First-principles data

- β-Si3N4 [P63/m], Bi on Si's site, net spin 0 μB at charge -1 and 1 μB at charge -2: HSE06 (remark: it has rearranged away from the named sites; such barriers missed their lab check, and real ones can be far lower) classical capture barrier from the configuration-coordinate curves (electron capture at charge -1) 0.00 eV, Marcus capture barrier (electron capture at charge -1) 0.00 eV
- 4H-SiC [P63mc], Ca on Si's site, on the quasi-cubic site of Si, net spin 1 μB at charge -1 and 0 μB at charge -2: DD-r²SCAN (remark: such barriers missed their lab check, and real ones can be far lower) classical capture barrier from the configuration-coordinate curves (electron capture at charge -1) 0.89 eV, Marcus capture barrier (electron capture at charge -1) 0.92 eV, Marcus capture barrier (hole capture at charge -2) 0.90 eV
- baddeleyite-type HfO₂, H–F defect pair (Hᵢ–F_O), on O bonded to 3 Hf at 2.08 Å on average, magnetization 1 μB per cell at charge -1 and 0 μB per cell at charge -2, not the lowest-energy form at charge -2: DD-r²SCAN (remark: one charge is never the lowest (negative U); such barriers missed their lab check, and real ones can be far lower) classical capture barrier from the configuration-coordinate curves (electron capture at charge -1) 0.07 eV
- wurtzite GaN [P63mc], K on Ga's site, net spin 2 μB at charge 0 and 1 μB at charge -1: r2SCAN (remark: the spin is unsure; such barriers missed their lab check, and real ones can be far lower) classical capture barrier from the configuration-coordinate curves (electron capture at charge 0) 2.43 eV, Marcus capture barrier (electron capture at charge 0) 1.30 eV, Marcus capture barrier (hole capture at charge -1) 0.11 eV
- alpha-Al₂O₃ [R-3c, rhombohedral], interstitial O (Oᵢ), spin magnetic moments of 0 and 1 μB in charge states 0 and -1, respectively: HSE06 (remark: one charge is never the lowest (negative U); from an extrapolated curve; such barriers missed their lab check, and real ones can be far lower) classical capture barrier from the configuration-coordinate curves (electron capture at charge 0) 0.07 eV, Marcus capture barrier (electron capture at charge 0) 0.01 eV, Marcus capture barrier (hole capture at charge -1) 0.04 eV
- ZnGaInO₄ [P2/m, monoclinic], F in an interstitial position (Fᵢ), ordered-cation model, N↑ − N↓ equivalent to 1 μB at q = 0 and 0 μB at q = -1: DD-r²SCAN (remark: the carrier changes its orbital on the way; one vibration describes it poorly; such barriers missed their lab check, and real ones can be far lower) classical capture barrier from the configuration-coordinate curves (electron capture at charge 0) 0.04 eV, Marcus capture barrier (electron capture at charge 0) 0.15 eV, Marcus capture barrier (hole capture at charge -1) 0.00 eV
- diamond cubic Si [Fd-3m], interstitial Y, net spin 0 μB at charge +3 and 1 μB at charge +2: HISS (remark: such barriers missed their lab check, and real ones can be far lower) classical capture barrier from the configuration-coordinate curves (hole capture at charge +2) 0.43 eV, Marcus capture barrier (hole capture at charge +2) 0.50 eV
- monoclinic ZrO₂ [P2₁/c, monoclinic], Hg atom occupying a Zr lattice site (Hg_Zr), total magnetic moment 0 μB for q = 0 and 1 μB for q = -1, metastable configuration at q = -1: HSE06 (remark: one charge is never the lowest (negative U); such barriers missed their lab check, and real ones can be far lower) classical capture barrier from the configuration-coordinate curves (electron capture at charge 0) 0.00 eV, Marcus capture barrier (electron capture at charge 0) 0.00 eV
- A-type La₂O₃, Al atom occupying a La lattice site (Al_La), spin magnetic moments of 0 and 1 μB in charge states 0 and -1, respectively: HSE06 (remark: depends on the cell's size; such barriers missed their lab check, and real ones can be far lower) classical capture barrier from the configuration-coordinate curves (electron capture at charge 0) 0.07 eV
- wurtzite AlN, vacancy–Y defect pair (Vac_Al–Y_Al), total magnetic moment 2 μB for q = -1 and 1 μB for q = -2, metastable configuration at q = -2: HISS (remark: from an extrapolated curve; such barriers missed their lab check, and real ones can be far lower) classical capture barrier from the configuration-coordinate curves (electron capture at charge -1) 2.28 eV, classical capture barrier from the configuration-coordinate curves (hole capture at charge -2) 1.28 eV
- alpha-quartz SiO2 [P3221], Os on Si's site, net spin 0 μB at charge 0 and 1 μB at charge -1, in a metastable form at charge -1: HISS (remark: the spin is unsure; a lower electronic state was found; the carrier changes its orbital on the way; a real capture probably passes through an excited state; from an extrapolated curve; such barriers missed their lab check, and real ones can be far lower) classical capture barrier from the configuration-coordinate curves (electron capture at charge 0) 0.16 eV, classical capture barrier from the configuration-coordinate curves (hole capture at charge -1) 2.42 eV
- beta-Ga₂O₃, N atom occupying an O lattice site (N_O), on O bonded to 3 Ga at 1.87 Å on average, magnetization 1 μB per cell at charge +2 and 0 μB per cell at charge +1, not the lowest-energy form at charge +2: DD-r²SCAN (remark: the host also self-traps holes; from an extrapolated curve; such barriers missed their lab check, and real ones can be far lower) classical capture barrier from the configuration-coordinate curves (hole capture at charge +1) 0.08 eV, Marcus capture barrier (hole capture at charge +1) 0.08 eV
- zinc-blende GaAs [F-43m], Pt on Ga's site, net spin 1 μB at charge 0 and 0 μB at charge -1: r2SCAN (remark: the spin is unsure; a lower electronic state was found; from an extrapolated curve; such barriers missed their lab check, and real ones can be far lower) classical capture barrier from the configuration-coordinate curves (electron capture at charge 0) 0.12 eV, classical capture barrier from the configuration-coordinate curves (hole capture at charge -1) 0.32 eV